[r2SCAN meta-GGA] SrPt₃P [C2/m], neutral interstitial Pt, calculated in a cell of 30 atoms (remark: doubtful: the result may have an error that comes from the set-up or the analysis): largest host-atom relaxation distance = 1.977 Å
[r2SCAN meta-GGA] Hf5In3 [P63/mcm], neutral Hf interstitial, 32-atom cell: largest host-atom relaxation distance = 1.880 Å
[r2SCAN meta-GGA] Al₃B₂P₅ [R3m], neutral interstitial B, calculated in a cell of 30 atoms: largest host-atom relaxation distance = 0.819 Å
[r2SCAN meta-GGA] ordered YSc₀.₅In₀.₅N₂ [Pmm2], neutral interstitial In, calculated in a cell of 32 atoms: largest host-atom relaxation distance = 1.680 Å
[r2SCAN meta-GGA] Rb₂Pt₃S₄ [Fmmm], neutral interstitial S, calculated in a cell of 36 atoms: largest host-atom relaxation distance = 0.832 Å
[r2SCAN meta-GGA] ordered BeSe₀.₅Te₀.₅ [P-4m2], neutral O at an interstitial site, calculated in a cell of 32 atoms: largest host-atom relaxation distance = 0.779 Å
[r2SCAN meta-GGA] ordered Cs₀.₅Na₀.₅PbBr₃ [R3], neutral interstitial Na, calculated in a cell of 30 atoms: largest host-atom relaxation distance = 0.354 Å
[r2SCAN meta-GGA] Ta₂Nb₅ [C2/m], neutral antisite Nb on the Ta sublattice, calculated in a cell of 28 atoms: largest host-atom relaxation distance = 0.019 Å
[r2SCAN meta-GGA] PtCu8 [I4/mmm], neutral N interstitial, 27-atom cell: largest host-atom relaxation distance = 0.121 Å
[r2SCAN meta-GGA] sodium hexafluorostannate [P4₂/mnm], neutral interstitial F, calculated in a cell of 36 atoms: largest host-atom relaxation distance = 0.529 Å
[r2SCAN meta-GGA] Sc₃Ge₂ [R-3], neutral interstitial Sc, calculated in a cell of 30 atoms (remark: doubtful: the result may have an error that comes from the set-up or the analysis): largest host-atom relaxation distance = 3.164 Å
[HSE06 hybrid DFT] ordered Hg₀.₂₅Zn₀.₇₅S₀.₅Se₀.₅ [P3m1], neutral interstitial S, calculated in a cell of 48 atoms: largest host-atom relaxation distance = 1.798 Å